Calculations on K2ReO3 (P6_3/mcm, No. 193) with HSE yield a calculated VBM–CBM gap of 3.32 eV.